{"compound": "MnPdTe2", "space_group": "R3m, no. 160", "system": "sheet, 2-layer", "method": "r2SCAN+rVV10", "cleavage energy [J m-2]": 0.42}
{"compound": "SrRh6SiAs3", "space_group": "P-6m2, no. 187", "method": "mBEEF", "DOS near E_F (about ±0.4 eV) [states/eV per atom]": 0.430}